DFT results

formula	space group	case	method	remark	result
ScNbSiGe	Pmc21	(0 1 0) face, 10.4 Å film	DFT-PBEsol	-	density of states within about 0.2 eV of the Fermi level 0.740 states/eV per atom
Mn3Ir	P63/mmc	(0001) face, 8.1 Å film	DFT-PBE	doubtful	density of states within about 0.2 eV of the Fermi level 1.221 states/eV per atom
Zr2SiGe	Pmn21	(100) surface, 9.6 Å film	r²SCAN+D3(BJ)	-	density of states within about 0.2 eV of the Fermi level 0.312 states/eV per atom
Y2Re2AlSb	Amm2	(0 1 0) face, 6.3 Å film	DFT-PBE	-	density of states within about 0.2 eV of the Fermi level 0.722 states/eV per atom
TiAl2	Cmmm	(0 1 0) face, 6.0 Å film	RPBE	-	density of states within about 0.2 eV of the Fermi level 0.415 states/eV per atom
NiSeS	P21/c	(0 0 1) face, 8.6 Å film	DFT-PBE	-	density of states within about 0.2 eV of the Fermi level 0.678 states/eV per atom
vanadium(IV) oxide (VO2)	-	(100)-cut slab, about 9 Å thick	optB86b-vdW	-	density of states within about 0.2 eV of the Fermi level 0.417 states/eV per atom; spin polarisation near the Fermi level 93.57 %; largest spin moment on one atom 1.365 μB
ordered NiGe0.5Si0.5	P21	(1 0 0) face, 9.2 Å film	DFT-PBE	-	density of states within about 0.2 eV of the Fermi level 0.381 states/eV per atom